Simulation summary

With r2SCAN, we obtain for neutral Ti_Zr (site 1 of 2) in N7 Ti3 Zr4 [P-1, triclinic] (28-atom cell, from the pure elements) a formation energy of 0.15 eV.
With SOGGA, we obtain for a neutral O vacancy (site 4 of 4) in HZn2BO4 [P21] (32-atom cell, from the pure elements) (remark: doubtful: it includes the strain energy of another functional's geometry) a formation energy of 4.98 eV.
Calculations on a neutral Se vacancy (site 3 of 6) in Rb2Si2Se5 [C2/c] (36-atom cell, from the pure elements) with r2SCAN yield a formation energy of 1.61 eV.
Calculations on neutral As_Sn in As1 Sn1 [I4mm, tetragonal] (32-atom cell, Sn-rich) with PBEsol yield a formation energy of 0.62 eV.
With r2SCAN+rVV10, we obtain for neutral V_Se (site 4 of 4) in Pb7 S1 Se4 Te2 [I4mm, tetragonal] (28-atom cell, from the pure elements) a formation energy of 2.31 eV.
Calculations on neutral Ga_Mn in Cu1 Ga1 Mn4 Se8 [I-4m2, tetragonal] (28-atom cell, from the pure elements) with r2SCAN+rVV10 (remark: doubtful: it includes the strain energy of another functional's geometry) yield a formation energy of 0.71 eV.
Calculations on neutral Hf_Sb in Hf6 Sb2 V1 [P31m, trigonal] (27-atom cell, from the pure elements) with SCAN+rVV10 (remark: doubtful: it includes the strain energy of another functional's geometry) yield a formation energy of 2.81 eV.
With PBEsol, we obtain for a neutral Pd vacancy in RhPt3Pd3 [R-3] (28-atom cell, from the pure elements) a formation energy of 1.30 eV.
Calculations on neutral V_N in Au1 Mg3 N1 [Pm-3m, cubic] (40-atom cell, from the pure elements) with MS-B86bl (remark: doubtful: it includes the strain energy of another functional's geometry) yield a formation energy of 1.00 eV.
Calculations on neutral V_Ba (site 1 of 2) in Ba3 O9 Ta2 Zr1 [P4/mmm, tetragonal] (30-atom cell, from the pure elements) with PBEsol yield a formation energy of 2.36 eV.
With r2SCAN, we obtain for neutral Cu_Al in Al1 Cu1 Zn2 [I4/mmm, tetragonal] (36-atom cell, from the pure elements) a formation energy of -0.26 eV.
Calculations on neutral V_Te (site 3 of 6) in Hg1 Mg3 Te6 Zn2 [P3m1, trigonal] (36-atom cell, from the pure elements) with N12 yield a formation energy of 3.09 eV.
Calculations on neutral H_i in Au2 Cu1 Sn1 Te4 [I-42m, tetragonal] (32-atom cell, from the pure elements) with r2SCAN (remark: doubtful: it includes the strain energy of another functional's geometry) yield a formation energy of 0.66 eV.
Calculations on neutral V_Hf (site 3 of 3) in Ga2 Hf5 N3 [R-3m, rhombohedral] (40-atom cell, from the pure elements) with r2SCAN yield a formation energy of 2.57 eV.
With r2SCAN, we obtain for neutral Ag_Pd in Ag1 Ca4 Pd1 [P4/mmm, tetragonal] (24-atom cell, from the pure elements) a formation energy of 1.17 eV.
Calculations on a neutral At vacancy (next to 1 Mg and 2 Sn) in a sheet of MgSnAt4 (36-atom cell, from the pure elements) with PBEsol yield a formation energy of 2.08 eV.
With LDA, we obtain for neutral V_Ga (next to 2 N) in Al1 Ga1 N1 P1 [Cm, monoclinic] (36-atom cell, from the pure elements) (remark: doubtful: it includes the strain energy of another functional's geometry) a formation energy of 3.22 eV.
Calculations on neutral V_Sn in Ga2 Sn1 Sr5 [Fmmm, orthorhombic] (32-atom cell, from the pure elements) with r2SCAN+SOC (remark: doubtful: it includes the strain energy of another functional's geometry) yield a formation energy of 2.65 eV.
Calculations on a neutral Mg vacancy (site 1 of 3) in Mg5Y3 [Cmmm] (32-atom cell, Y-rich) with BEEF-vdW (remark: doubtful: it includes the strain energy of another functional's geometry) yield a formation energy of 1.34 eV.
With MS-B86bl, we obtain for neutral V_Zn (site 3 of 3) in Cu6 In1 Zn6 [C2/m, monoclinic] (26-atom cell, from the pure elements) (remark: doubtful: it includes the strain energy of another functional's geometry) a formation energy of 1.01 eV.
With LDA, we obtain for neutral Ga_Ta (14-fold site) in B2 Ga1 Ta5 [Fmmm, orthorhombic] (32-atom cell, from the pure elements) (remark: doubtful: it includes the strain energy of another functional's geometry) a formation energy of 1.47 eV.
Calculations on neutral V_Zr in Co1 Sc1 Si2 Zr1 [C2/m, monoclinic] (30-atom cell, from the pure elements) with r2SCAN yield a formation energy of 4.11 eV.
With r2SCAN, we obtain for neutral Ga_As (site 2 of 4) in As4 Ga4 In1 N1 [Cm, monoclinic] (30-atom cell, from the pure elements) a formation energy of 1.60 eV.
Calculations on neutral V_Mg (2-fold site) in Au2 In1 Mg7 [I4/mmm, tetragonal] (50-atom cell, from the pure elements) with GAM (remark: doubtful: a label or description may not fit the structure that was computed) yield a formation energy of 0.90 eV.
Calculations on neutral Mo_Se (site 2 of 4) in Mo1 Se8 Ta1 W2 [P-6m2, hexagonal] (36-atom cell, from the pure elements) with PET-OMAD-S (machine-learned potential) (remark: doubtful: it includes the strain energy of another functional's geometry) yield a formation energy of 4.97 eV.
With PBEsol, we obtain for a neutral Fr vacancy in Fr2AgSbCl6 [Fm-3m] (30-atom cell, from the pure elements) a formation energy of 3.81 eV.
With N12, we obtain for neutral Tl_Sb (site 2 of 2) in Au1 Sb1 Tl1 [Pna21, orthorhombic] (24-atom cell, from the pure elements) (remark: doubtful: it includes the strain energy of another functional's geometry) a formation energy of 0.60 eV.
With PBEsol, we obtain for neutral V_Si (site 8 of 12) in Ge1 Si12 Sn1 [R3m, rhombohedral] (56-atom cell, from the pure elements) (remark: doubtful) a formation energy of 2.81 eV.
With SevenNet-0 (machine-learned potential), we obtain for a neutral B vacancy in Ga2AlBAs4 [R3m] (72-atom cell, from the pure elements) a formation energy of -1.16 eV.
Calculations on a neutral S vacancy (site 3 of 5) in MgZn5S5Se [Pm] (24-atom cell, from the pure elements) with PBEsol yield a formation energy of 3.75 eV.
With r2SCAN, we obtain for neutral N_i in Cu1 In4 [C2/m, monoclinic] (30-atom cell, In-rich) (remark: doubtful: the cell may not be fully relaxed) a formation energy of 1.03 eV.
Calculations on neutral Sr_Cu (site 2 of 2) in Cu3 O4 Sr1 [Cmmm, orthorhombic] (32-atom cell, from the pure elements) with PBEsol (remark: doubtful) yield a formation energy of -3.80 eV.